- K2Pt (Fm-3m, cubic): HSE06 atomic volume 37 Å3/atom
- Y2CF2 (P-3m1, trigonal): PET-MAD-S 1.6+D3(BJ) (machine-learned potential) atomic volume 15 Å3/atom
- Li3Al2GaS6 (Cm, monoclinic): LDA atomic volume 17 Å3/atom
- Cu4Al2InGaO8 (C2/m, monoclinic): SevenNet-l3i5 (machine-learned potential) atomic volume 11 Å3/atom